First-principles data

| Compound | Symmetry | System | Method | Remark | Result |
|---|---|---|---|---|---|
| CuNi$_2$Sb | - | film with its surfaces parallel to the (110) planes, about 10 Å thick, with Au for the outermost Cu | hybrid DFT (HSE06) | - | density of states within about 0.2 eV of the Fermi energy 0.367 states/eV per atom |
| (111)-oriented Al$_2$Ir$_6$B surface | Fm$\bar{3}$m, #225 | 18.1 Å film | r2SCAN+rVV10 | - | density of states within about 0.2 eV of the Fermi energy 0.581 states/eV per atom |
| (110)-oriented Au$_5$Pd$_4$ surface | I4/mmm, #139 | 12.0 Å film | DFT (r2SCAN) | - | density of states within about 0.2 eV of the Fermi energy 0.637 states/eV per atom |
| (0001)-oriented Ga$_2$Pt$_2$Rh surface | P$\bar{3}$m1, #164 | 10.4 Å film | HSE12 | doubtful | density of states within about 0.2 eV of the Fermi energy 0.255 states/eV per atom |
| Cu$_4$NiPt$_5$ | P4/mmm, #123 | - | hybrid DFT (HSE06) | - | density of states within about 0.2 eV of the Fermi energy 0.411 states/eV per atom; spin polarisation near the Fermi level -10.17 %; maximum spin magnetic moment on a single atom 1.318 μ_B |
| Nb5Co | Cmmm | - | DFT (PBEsol) | - | density of states within about 0.2 eV of the Fermi energy 0.897 states/eV per atom |
| PdRuP | F$\bar{4}$3m, #216 | - | DFT (r2SCAN) | - | density of states within about 0.2 eV of the Fermi energy 0.388 states/eV per atom; ⟨v$_F$⟩ 7.291 10⁵ m/s |
| TiTa2Ge2 | P4/mbm | (100) surface, 10.1 Å film | DFT (PBEsol) | - | density of states within about 0.2 eV of the Fermi energy 0.811 states/eV per atom |
| Hf5Fe4Pd | P4/mmm | (101) surface, 12.1 Å film | DFT (r2SCAN) | - | density of states within about 0.2 eV of the Fermi energy 0.615 states/eV per atom |
| (110)-oriented Ni$_4$Pt$_4$CoFe surface | P4mm, #99 | 7.5 Å film | HISS | doubtful: the cells may be in different spin or electronic states, so their differences needn't come from the stated change | density of states within about 0.2 eV of the Fermi energy 0.271 states/eV per atom; spin polarisation near the Fermi level -13.95 %; maximum spin magnetic moment on a single atom 3.459 μ_B |
| (11$\bar{2}$0)-oriented RuNb$_2$ surface | P$\bar{3}$m1, #164 | 6.7 Å film | DFT (r2SCAN) | doubtful | density of states within about 0.2 eV of the Fermi energy 0.823 states/eV per atom |
| (110)-oriented MoV$_2$ surface | I4/mmm, #139 | 8.5 Å film | DFT (PBEsol) | - | density of states within about 0.2 eV of the Fermi energy 1.109 states/eV per atom |
| (110)-oriented In$_2$AuPd$_8$ surface | C2/m, #12 | 7.7 Å film | vdW-DF-cx | - | density of states within about 0.2 eV of the Fermi energy 0.579 states/eV per atom |
| Ti4CuAl3 | R3m | (11-20) surface, 7.1 Å film | HSE03 | doubtful: the k-mesh, or the interpolation on it, may be too coarse | density of states within about 0.2 eV of the Fermi energy 0.606 states/eV per atom |
| (110)-oriented Zn$_2$ZrMg surface | Fm$\bar{3}$m, #225 | 6.9 Å film | GAM | - | density of states within about 0.2 eV of the Fermi energy 0.629 states/eV per atom |
| (010)-oriented FeCaBaN$_2$ surface | C2/m, #12 | 4.9 Å film | DFT (PBEsol) | not the ground state | density of states within about 0.2 eV of the Fermi energy 0.531 states/eV per atom; spin polarisation near the Fermi level 37.30 %; maximum spin magnetic moment on a single atom 1.073 μ_B |
| Ni$_2$TaP$_2$ | - | film with its surfaces parallel to the (11$\bar{2}$0) planes, about 15 Å thick (on the ordered crystal's own axes), with Pt for the outermost Ni | DFT (LDA) | - | density of states within about 0.2 eV of the Fermi energy 0.562 states/eV per atom |
| BaCaSb | P4/nmm | (100) surface, 9.9 Å film | vdW-DF3-opt1 | - | density of states within about 0.2 eV of the Fermi energy 1.267 states/eV per atom |
| Ni3InAl2 | P4/mmm | (110) surface, 4.1 Å film | hybrid DFT (HSE06) | - | density of states within about 0.2 eV of the Fermi energy 0.545 states/eV per atom |
| (11$\bar{2}$0)-oriented AlPdMgBa surface | R3m, #160 | 6.7 Å film | r2SCAN+SOC | - | density of states within about 0.2 eV of the Fermi energy 0.831 states/eV per atom |
| Co$_2$Mo | - | film with its surfaces parallel to the (001) planes, about 8 Å thick ({0001} on the underlying hexagonal axes), with Ni for the outermost Co | hybrid DFT (HSE06) | - | density of states within about 0.2 eV of the Fermi energy 0.384 states/eV per atom; spin polarisation near the Fermi level -9.92 %; maximum spin magnetic moment on a single atom 1.756 μ_B |
| FeRhPd | P4/nmm | - | PBEsol+SOC | - | density of states within about 0.2 eV of the Fermi energy 1.074 states/eV per atom; maximum spin magnetic moment on a single atom 2.744 μ_B; largest absolute orbital contribution to an atom's magnetic moment 0.060 μ_B |
| (110)-oriented Al$_2$Ni$_2$PtRu surface | P4mm, #99 | 3.9 Å film | r2SCAN+rVV10 | - | density of states within about 0.2 eV of the Fermi energy 0.785 states/eV per atom |
| AlZn$_2$CaSi | - | film with its surfaces parallel to the (100) planes, about 12 Å thick ({100} on the underlying tetragonal axes) | DFT (r2SCAN) | - | density of states within about 0.2 eV of the Fermi energy 0.329 states/eV per atom |
| (001)-oriented MoV surface | Fd$\bar{3}$m, #227 | 10.6 Å film | LDA+SOC | - | density of states within about 0.2 eV of the Fermi energy 1.163 states/eV per atom; maximum spin magnetic moment on a single atom 1.443 μ_B; largest absolute orbital contribution to an atom's magnetic moment 0.060 μ_B |
| (11$\bar{2}$0)-oriented AlZnAu$_2$Mg surface | P3m1, #156 | 8.9 Å film | DFT (LDA) | doubtful | density of states within about 0.2 eV of the Fermi energy 0.290 states/eV per atom |
| Zr3Ti2Ag | P4/mmm | - | hybrid DFT (HSE06) | - | density of states within about 0.2 eV of the Fermi energy 0.883 states/eV per atom |
| (11$\bar{2}$0)-oriented AlAg$_3$ surface | P$\bar{6}$m2, #187 | 7.2 Å film | DFT (r2SCAN) | - | density of states within about 0.2 eV of the Fermi energy 0.267 states/eV per atom |
| TiCo2Si | Fm-3m | - | vdW-DF2 | - | density of states within about 0.2 eV of the Fermi energy 0.385 states/eV per atom; ⟨v$_F$⟩ 2.709 10⁵ m/s; spin polarisation near the Fermi level 42.04 %; maximum spin magnetic moment on a single atom 0.971 μ_B |
| Zr2TaC2N | P3m1 | - | MS-PBEl | - | density of states within about 0.2 eV of the Fermi energy 0.281 states/eV per atom |
| (100)-oriented AlMo surface | P4/nmm, #129 | 9.6 Å film | WC | - | density of states within about 0.2 eV of the Fermi energy 0.781 states/eV per atom |
| (10$\bar{1}$0)-oriented SnZnYb surface | P6$_3$mc, #186 | 8.0 Å film | DFT (r2SCAN) | doubtful | density of states within about 0.2 eV of the Fermi energy 2.124 states/eV per atom |